Computed values

gaseous TaHCl2, name: dichlorohydridotantalum by ωB97M-V//ωB97X-D3(BJ) (remark: a ground state's spin is unsure) → Ta 5d contribution to the orbital occupied by the extra electron at the optimized anion geometry 83 %, Cl 3p contribution to the orbital occupied by the extra electron at the optimized anion geometry 12 %, excess-electron orbital weight outside the occupied free-atom shells (relaxed anion) 5 %, excess-electron orbital RMS radius (optimised anion) 1.5 Å
gaseous TaBr4, name: tantalum tetrabromide by ωB97M-V//ωB97X-D3(BJ) → Ta 5d contribution to the orbital occupied by the extra electron at the optimized anion geometry 70 %, Br 4p contribution to the orbital occupied by the extra electron at the optimized anion geometry 24 %, excess-electron orbital weight outside the occupied free-atom shells (relaxed anion) 6 %, excess-electron orbital RMS radius (optimised anion) 1.8 Å
gaseous Ta(NtBu)F, name: (tert-butylimido)fluorotantalum by ωB97M-V//ωB97X-D3(BJ) → Ta 5d contribution to the orbital occupied by the extra electron at the optimized anion geometry 84 %, Ta 6s contribution to the orbital occupied by the extra electron at the optimized anion geometry 12 %, excess-electron orbital RMS radius (optimised anion) 1.5 Å
gaseous TaCl4(OiPr), name: tetrachloro(isopropoxo)tantalum by ωB97M-V//ωB97X-D3(BJ) → Ta 5d contribution to the orbital occupied by the extra electron at the optimized anion geometry 69 %, Cl 3p contribution to the orbital occupied by the extra electron at the optimized anion geometry 24 %, excess-electron orbital weight outside the occupied free-atom shells (relaxed anion) 8 %, excess-electron orbital RMS radius (optimised anion) 1.7 Å
gaseous Ta(NtBu)F3, name: (tert-butylimido)trifluorotantalum by ωB97M-V//ωB97X-D3(BJ) → Ta 5d contribution to the orbital occupied by the extra electron at the optimized anion geometry 56 %, Ta 6s contribution to the orbital occupied by the extra electron at the optimized anion geometry 28 %, F 2p contribution to the orbital occupied by the extra electron at the optimized anion geometry 7 %, excess-electron orbital weight outside the occupied free-atom shells (relaxed anion) 4 %, excess-electron orbital RMS radius (optimised anion) 1.7 Å
gaseous [TaCl5]2, name: tantalum pentachloride dimer by ωB97M-V//ωB97X-D3(BJ) → Ta 5d contribution to the orbital occupied by the extra electron at the optimized anion geometry 70 %, Cl 3p contribution to the orbital occupied by the extra electron at the optimized anion geometry 24 %, excess-electron orbital weight outside the occupied free-atom shells (relaxed anion) 6 %, excess-electron orbital RMS radius (optimised anion) 1.7 Å